In experiments on ZnTe (F-43m), the ionisation energy is 5.79 eV. Within PBE+D3(BJ), wurtzite zinc telluride(10-10) surface (P63mc, hexagonal) (11.1 Å film) is found to have a valence band maximum below the vacuum level of 5.07 eV.

Within MACE-MPA-0 (machine-learned potential), monoclinic HfGeZrTiO8 (P2, monoclinic) is found to have an enthalpy of formation of -3.01 eV per atom.

A nanosheet of monoclinic titanium chromium telluride (TiCrTe4) (C2/m, monoclinic) (2 layers) was studied in LDA, where its net magnetic moment μ equals 0.42 Bohr magnetons per atom.

TiVSi4 (F222) was studied in r²SCAN, where its length of lattice vector a equals 4.664 Å, its lattice constant b equals 8.086 Å, its lattice parameter c equals 8.412 Å, its density equals 4.421 g/cc, its average nearest-neighbor distance equals 2.486 Å and its average distance from Ti to its 10 nearest neighbors equals 2.620 Å.

Within PBE, triclinic MgZn3Sn2Ge2N8 (P1, triclinic) is found to have an average distance from Mg to its 4 nearest neighbors of 2.069 Å.

Within r²SCAN, trigonal Cd2SeTe (P3m1, trigonal) is found to have a length of lattice vector a of 4.488 Å, a lattice parameter c of 7.344 Å, a density of 5.591 g/cc, an average nearest-neighbor distance of 2.706 Å and a closest atom–atom distance of 2.659 Å.

Within LAK, triclinic LiBeBO3(010) surface (P-1, triclinic) (11.9 Å film) is found to have a valence band maximum below the vacuum level of 6.46 eV.

A neutral Zn vacancy (site 2 of 4) in MgZn2O3 (P3m1) (36-atom cell) was studied in PBE, where its mean outward displacement of first-shell atoms from the defect site equals 0.295 Å and its largest displacement of a host atom equals 0.319 Å.

Within PET-OMAD-S (machine-learned potential), trigonal Sn2GeSi (P3m1, trigonal) is found to have a C44 of 21.09 GPa, a Poisson's ratio (Hill) of 0.299 and a calculated Vickers hardness (empirical relation) of 3.683 GPa.

A neutral vacancy on the cobalt sublattice in cubic intermetallic TaMoCo4 (F-43m, cubic) (24-atom cell, from the pure elements) was studied in PET-OMat-S (machine-learned potential), where its ΔE_f equals 1.62 eV.

Within PW91, the (001) surface of B20 MnSi (P213) (4.4 Å film) is found to have an electron work function of 4.39 eV.

A nanosheet of trigonal Ga2TeSe (P-3m1, trigonal) (1 layer) was studied in LAK (remark: doubtful), where its EA equals 3.32 eV.